Calculated properties

formula & symmetry & method & formation energy from the elements [eV atom⁻¹] \\
\hline
Ag$_{2}$Zn$_{3}$Al$_{3}$ & R32, #155 & HSE & 0.0 \\